Calculated properties

formula, case, method, remark, number of the slab's bonds left broken
pristine Si(100) in the p(2×2) asymmetric-dimer structure, "one impact of a neutral 12 eV H atom, incidence along the surface normal, lateral distance 1.79 Å to an Si atom at the top and 0.84 Å to an Si atom 1.4 Å below the top, slab temperature 0 K", r²SCAN molecular dynamics, "not checked against measurements; the slab is thin for this impact; one trajectory, not a mean", 0.00